First-principles data

AlNbO3 in P-6m2 by r²SCAN+rVV10 -> calculated Kane parameter Ep for the transition across the lowest direct bandgap 2.62 eV
CuNbMo₂Se₆ in Cmc2₁, no. 36, gap: HSE06, wavelength: 248, thickness: 500 by r²SCAN -> calculated Kane parameter Ep for the transition across the lowest direct bandgap 0.02 eV
InGaSe₂ in R3m, no. 160 by r²SCAN+rVV10 -> calculated Kane parameter Ep for the transition across the lowest direct bandgap 2.55 eV
iridium monoboride in F4̄3m, no. 216 by r²SCAN -> calculated Kane parameter Ep for the transition across the lowest direct bandgap 5.35 eV
chromium vanadate in Cc, no. 9 by r²SCAN+U -> calculated Kane parameter Ep for the transition across the lowest direct bandgap 0.05 eV, calculated absorption onset relative to the band gap 0.23 eV, optical birefringence at 589 nm 0.537, refractive index at a wavelength of 589 nm 2.94
Tl₂BeSiS₄ in C2, no. 5 by r²SCAN -> calculated Kane parameter Ep for the transition across the lowest direct bandgap 0.91 eV
titanium dibromide in P6₃/mmc, no. 194 by r²SCAN -> calculated Kane parameter Ep for the transition across the lowest direct bandgap 1.15 eV, calculated absorption onset relative to the band gap 0.35 eV
sillenite Bi₁₂GeO₂₀ by r²SCAN -> calculated Kane parameter Ep for the transition across the lowest direct bandgap 0.12 eV
TaW5ReS22 in P1 by r²SCAN -> calculated Kane parameter Ep for the transition across the lowest direct bandgap 0.02 eV
K₁₂Pr₁₀Se₃S₂₀ in P2, no. 3, gap: HSE06, wavelength: 589, thickness: 500 by r²SCAN+rVV10 (remark: 4f levels left out) -> calculated Kane parameter Ep for the transition across the lowest direct bandgap 0.30 eV
BaLaMoTcO₆ in Pc, no. 7 by r²SCAN+U -> calculated Kane parameter Ep for the transition across the lowest direct bandgap 0.01 eV, calculated absorption onset relative to the band gap 0.26 eV, optical birefringence at 589 nm 0.113, refractive index at a wavelength of 589 nm 3.65
LiLuMg18Se16S4 in P4/mmm by r²SCAN -> calculated Kane parameter Ep for the transition across the lowest direct bandgap 0.01 eV
TiRuTe in F4̄3m, no. 216, gap: HSE06, wavelength: 1550, thickness: 500 by r²SCAN+rVV10 -> calculated Kane parameter Ep for the transition across the lowest direct bandgap 1.06 eV
NaIn₂GaSe₃ in Pnnm, no. 58 by r²SCAN -> calculated Kane parameter Ep for the transition across the lowest direct bandgap 1.39 eV
Lu₂ZnS₄ in P3̄m1, no. 164, gap: HSE06, wavelength: 589, thickness: 500 by r²SCAN+rVV10 -> calculated Kane parameter Ep for the transition across the lowest direct bandgap 0.41 eV
barium pyrocarbonate in Pc, no. 7, gap: HSE06, wavelength: 266, thickness: 500 by r²SCAN -> calculated Kane parameter Ep for the transition across the lowest direct bandgap 0.01 eV